Calculated properties

formula	symmetry	theory	remark	result
CsTa4WSi10N20	Amm2	r²SCAN	the magnetic order is undecided	largest local moment 0.16 μB; μ_0M_s 0.00 T; absolute DOS spin polarization at E_F 0.00 %; energy gain of the FM state over the most stable alternative spin configuration -1 meV per magnetic atom
Rb15Ag8Tb8CuCl48	Fmm2	GGA-PBEsol	4f levels left out	calculated band gap 2.09 eV